Simulation summary

PBEsol predicts that InGaO3 in Cm has a shortest Ga–X distance (X in the first shell) of 1.874 Å and a distance from Ga to its farthest first-shell neighbor of 2.090 Å.
PBE gives copper gallium aluminum oxide (Cu₂GaAlO₄) in C2/m a shortest Ga–X distance (X in the first shell) of 1.999 Å and a distance from Ga to its farthest first-shell neighbor of 2.017 Å.
PBEsol predicts that the Ru-Ga compound Ru₃Ga₄ in C2/m has a shortest Ga–X distance (X in the first shell) of 2.520 Å and a distance from Ga to its farthest first-shell neighbor of 2.905 Å.
PBE predicts that gallium niobium nitride (Ga₃Nb₃N₈) in Pm has a shortest Ga–X distance (X in the first shell) of 1.911 Å and a distance from Ga to its farthest first-shell neighbor of 2.010 Å.
PBEsol predicts that GaAlO3 in Cm has a shortest Ga–X distance (X in the first shell) of 1.823 Å and a distance from Ga to its farthest first-shell neighbor of 2.048 Å.
PBEsol gives chromium gallium arsenide (Cr₂GaAs) in P2₁ a shortest Ga–X distance (X in the first shell) of 2.455 Å and a distance from Ga to its farthest first-shell neighbor of 3.019 Å.
PBE+D3(BJ) gives Ga1 Sb1 Se2 Te1 in Pm a shortest Ga–X distance (X in the first shell) of 2.574 Å and a distance from Ga to its farthest first-shell neighbor of 2.921 Å.
PBEsol gives InGa3P3As in Cm a shortest Ga–X distance (X in the first shell) of 2.344 Å and a distance from Ga to its farthest first-shell neighbor of 2.463 Å.
PBE gives Al2 As1 Ga2 P3 in Cm a shortest Ga–X distance (X in the first shell) of 2.393 Å and a distance from Ga to its farthest first-shell neighbor of 2.468 Å.
PBE predicts that indium gallium arsenide (In₅GaAs₆) in Pm has a shortest Ga–X distance (X in the first shell) of 2.513 Å and a distance from Ga to its farthest first-shell neighbor of 2.573 Å.
PBEsol predicts that In2AlGaN4 in Cm has a shortest Ga–X distance (X in the first shell) of 1.960 Å and a distance from Ga to its farthest first-shell neighbor of 2.012 Å.
rVV10 predicts that B2 Ga1 N2 Sb1 in Cm has a shortest Ga–X distance (X in the first shell) of 1.987 Å and a distance from Ga to its farthest first-shell neighbor of 1.987 Å.
PBEsol gives As1 Ga4 In2 P5 in Cm a shortest Ga–X distance (X in the first shell) of 2.319 Å and a distance from Ga to its farthest first-shell neighbor of 2.416 Å.
r²SCAN predicts that Ga2Al2SiO8 in Cm has a shortest Ga–X distance (X in the first shell) of 1.809 Å and a distance from Ga to its farthest first-shell neighbor of 2.143 Å.